DFT results

compound & case & theory & remark & shortest edge of the pseudocubic cell [Å] & middle edge of the pseudocubic cell [Å] & longest edge of the pseudocubic cell [Å] \\
\hline
t-phase HfO2 (space group P42/nmc) with 6.25 cation% Al and 6.25 cation% Ta & relaxed lattice parameters and positions (zero stress), one Hf28Al2Ta2O64 SQS, no configurational averaging & DFT-r2SCAN & not checked against measurements; the tetragonal cell is distorted, and is tetragonal only on average & 5.042 & 5.082 & 5.245 \\
nickel-doped tetragonal HfO2 (space group P42/nmc) with Ni on 3.12% of its cation sites and compensating vacancies on 1.56% of its O sites & relaxed lattice parameters and positions (zero stress), one Hf31NiO63 SQS, no configurational averaging & DFT-PBEsol & not checked against measurements; the tetragonal cell is distorted, and is tetragonal only on average & 5.055 & 5.057 & 5.153 \\
O-deficient, Be-doped monoclinic HfO2 (P21/c), 3.12% of cation sites holding Be and 1.56% of O sites empty for charge neutrality & εxx = εyy = +2% referred to the polar phase's (111) plane, this phase's own lowest-energy orientation, one SQS realization, Hf31BeO63 & r2SCAN+rVV10 & not checked against measurements & 4.923 & 5.102 & 5.300 \\
polar Pca2₁ phase of ZrO2 with 3.12 cat.% Sr and compensating vacancies on 1.56% of O sites & εxx = εyy = -3% referred to the polar phase's (001) plane, this phase's own lowest-energy orientation, one SQS realization, Zr31SrO63 & DFT-PBEsol & not checked against measurements & 4.904 & 5.109 & 5.327 \\